Task: estimate the DFT (PBEsol) result for Ruddlesden-Popper Sr4Ti3O10 with 2 Ca for Sr in 2 formula units (lowest arrangement found, stress-free, space group Pc, the ideal Ruddlesden-Popper cell's axes a ≤ b, single domain at 0 K and fixed strain) (remark: the same calculation in r2SCAN+rVV10 missed its lab check; the Ruddlesden-Popper cell can't hold tilts that may lower it; the cell is polar, so this may be a frozen ferroelectric's response).
Answer: lowest principal static permittivity 39.3, middle principal static permittivity 170 and highest principal static permittivity 229

Q: What does harmonic transition-state theory on RPBE//rev-vdW-DF2 give for H transfer from adsorbed HCOOH to the surface, leaving adsorbed COOH, on Rh(211) already bearing 1.7 MeCp ligands per square nanometer (slab cell with a surface area of 1.78 nm²) (remark: the layer has a lower arrangement that the search missed; no saddle, as the path falls straight to the products)?
A: The log10 of the forward rate constant in s⁻¹ (200 °C) is 11.9, the log10 of the forward rate constant in s⁻¹ (300 °C) is 12.0, the log10 of the forward rate constant in s⁻¹ (400 °C) is 12.0 and the log10 of the backward rate constant in s⁻¹ (300 °C, per site at unit coverages) is 3.7.